Simulation summary

## Si(110) with a monolayer of H (one on each outermost Si atom), etch step (*Si)(*SiH)2SiCl + HCl(g) → (*Si)(*SiH)SiCl2 + *SiH2 (HCl breaking the Si-Si chain bond), 1.25 nm² cell
transition-state theory on rev-vdW-DF2//r²SCAN+rVV10 results
remark: r2SCAN+rVV10 missed its lab check on barriers
log10 of the rate of crossing the barrier in s⁻¹ (from the gas at 1 Torr, per free site, 25 °C): -25.7
log10 of the rate of crossing the barrier in s⁻¹ (from the gas at 1 Torr, per free site, 250 °C): -13.4
log10 of the rate of crossing the barrier in s⁻¹ (from the gas at 1 Torr, per free site, 600 °C): -6.7
log10 of the rate constant of crossing the barrier in s⁻¹ (from the adsorbed state, 25 °C): -19.6
log10 of the rate constant of crossing the barrier in s⁻¹ (from the adsorbed state, 250 °C): -6.1

## hydroxylated α-quartz SiO2(0001) (9.7 geminal silanols/nm²), etch step (*O)2SiF2 + CHF3(g) → (*O)SiF3 + *OCHF2 (CHF3 breaking the Si-O back bond), 1.44 nm² cell
transition-state theory on HSE06-D3(BJ)//r²SCAN+rVV10 results
remark: r2SCAN+rVV10 missed its lab check on barriers
log10 of the rate of crossing the barrier in s⁻¹ (from the gas at 1 Torr, per free site, 25 °C): -50.0
log10 of the rate of crossing the barrier in s⁻¹ (from the gas at 1 Torr, per free site, 250 °C): -28.5
log10 of the rate of crossing the barrier in s⁻¹ (from the gas at 1 Torr, per free site, 600 °C): -16.8
log10 of the rate constant of crossing the barrier in s⁻¹ (from the adsorbed state, 25 °C): -43.7
log10 of the rate constant of crossing the barrier in s⁻¹ (from the adsorbed state, 250 °C): -20.6
log10 of the rate constant of crossing the barrier in s⁻¹ (from the adsorbed state, 600 °C): -8.3